First-principles data

Mo(PF3)3 on Mo(110) / rev-vdW-DF2 (remark: this method missed its lab check) / formation energy relative to Mo(s), HF(g), PH3(g) and H2(g): -7.40 eV
OH-terminated amorphous InGaZnO4 (6.9 OH nm⁻²), O atom (bonded to C, and to Ga of the surface) of intact adsorbed CO2, coverage 0.86 per nm² / r2SCAN on r2SCAN+rVV10 geometries (remark: one small patch, and a learned potential made the glass; the surface is metastable, as it has a lower form; at best metastable, as a reacted form is lower; a bond of the surface opens) / Bader effective charge of oxygen in the ground state: -1.23 e / final-state partial charge on O from Bader analysis, including the charge of the core hole: -0.70 e / extra electrons in the adsorbate's Bader volumes with the core hole relative to the ground state (overestimate of charge transfer): 0.36
Ru3/Cu(100), lowest form found, unreacted with the surface / DFT (PBEsol) (remark: the same calculation in r2SCAN+rVV10 missed its lab check) / cluster binding energy per atom vs. separated adatoms on the surface (positive = bound): 1.00 eV / reaction energy for cluster(N) → cluster(N−1) + isolated adatom, all adsorbed: 1.38 eV / energy per atom relative to the bulk metal: 2.25 eV / Eb = (E_slab + n E_atom − E_cluster/slab)/n: 5.52 eV
hydroxylated monoclinic HfO2(-111) surface (2.3 terminal OH/nm², 2.3 bridging OH/nm²), surface Hf atom (bonded to 7 O; 1.6 Å below the adsorbate-free surface's top heavy atom) beside intact adsorbed CO, coverage 0.76 per nm² / r2SCAN ΔSCF on r2SCAN+rVV10 geometries (remark: its lab check passed, but had no case like this; less sure for a transition metal in a compound) / Hf 4f7/2 core-level shift with respect to the substrate line: 0.32 eV / Hf 4f7/2 initial-state shift vs. the substrate line: 0.19 eV / final-state (screening) contribution to the Hf 4f7/2 binding energy shift from the substrate line: 0.13 eV